Within PET-OMat-S (machine-learned potential), orthorhombic Hf2Ca2GeCl5 in #71 is found to have an enthalpy of formation of -1.61 eV/atom.
Within PET-OMat-S (machine-learned potential), hexagonal NbTaSc2N4 in #187 is found to have an enthalpy of formation of -1.69 eV/atom.
tetragonal InBa2PO6 in #123 was studied in DFT-PBEsol, where its enthalpy of formation equals -2.18 eV/atom.
Within PBE+D3(BJ), monoclinic B2NP in #12 is found to have an enthalpy of formation of -0.25 eV/atom.
tetragonal Pd2EuAs2 in #123 was studied in PET-OMat-S (machine-learned potential), where its enthalpy of formation equals -0.78 eV/atom.
Within PET-MAD-S 1.6 (machine-learned potential), trigonal NbTa2Ti3C6 in #156 is found to have an enthalpy of formation of -0.91 eV/atom.
Within DFT-PBE, rhombohedral Al2In2AsSb3 in #160 is found to have an enthalpy of formation of -0.17 eV/atom.
Within PBE+rVV10L, orthorhombic Ge2BiSb3Se8 in #21 (remark: doubtful: it includes the strain energy of another functional's geometry) is found to have an enthalpy of formation of -0.19 eV/atom.